First-principles data

Calculations on ZrTaNb₂N₄ (Pmm2, No. 25) (biaxially strained by -1.2% in the (001) plane) with DFT (PBEsol) yield a density of states within about 0.2 eV of the Fermi level of 0.313 states/eV per atom, an energy relative to the unstrained cell of 6.508 meV/atom and a mean in-plane stress, positive in tension of -8.210 GPa. With DFT (PBEsol), we obtain for hexagonal VSi₂ a density of states within about 0.2 eV of the Fermi level of 0.581 states/eV per atom. Calculations on SbBN₂ (Pmmn, No. 59) with DFT-LDA yield a density of states within about 0.2 eV of the Fermi level of 0.260 states/eV per atom. With DFT (PBE), we obtain for a sheet of TaTe2 a density of states within about 0.2 eV of the Fermi level of 0.715 states/eV per atom. With DFT (PBE), we obtain for Hf2Zr2TiN5 (I4mm) a density of states within about 0.2 eV of the Fermi level of 0.352 states/eV per atom. Calculations on PdPtCo₂O₄ (C2/m, No. 12) (biaxially strained by +1.5% in the (100) plane) with DFT (PBEsol) yield a density of states within about 0.2 eV of the Fermi level of 0.189 states/eV per atom and a mean in-plane stress, positive in tension of 5.863 GPa. With DFT (PBE), we obtain for BiAlPAs (P3m1, No. 156) (with the lattice vectors of InAlPAs) a density of states within about 0.2 eV of the Fermi level of 0.262 states/eV per atom and a mean Fermi velocity of 5.638 10⁵ m/s. With r2SCAN meta-GGA, we obtain for Zr₃NbC₄ (R3̄m, No. 166) (biaxially strained by -2% in the (0001) plane) a density of states within about 0.2 eV of the Fermi level of 0.244 states/eV per atom, an energy relative to the unstrained cell of 18.20 meV/atom and a mean in-plane stress, positive in tension of -11.74 GPa.